Compound & System & Functional & Remark & Result \\
\hline
near-interfacial V_O defect with one N atom added, a-HfO₂ on a-In₃GaZn₂O₈ & 0.5 Å deep in a-In₃GaZn₂O₈, measured from interface 2 & HSE06 & one site in one model; the defect moves or rebonds away from this site & net spin magnetic moment in charge state +5 0.00 Bohr magnetons; shortest bond distance from the N atom, to a neighbouring O, charge state +5 1.215 angstrom; IAO-based partial atomic charge on N at total charge +5 0.25 e \\
polar orthorhombic (Pca21) ZrO2 with Zn on 3.12% of the cation sites and compensating vacancies on 1.56% of the O sites & clamped to the polar phase's (111) plane at 0% biaxial strain, in its own lowest orientation, one quasi-random Zr31ZnO63 cell & HSE06 on r²SCAN+rVV10 geometries & not checked against measurements & calculated E_g (counting any defect levels) 5.0 eV \\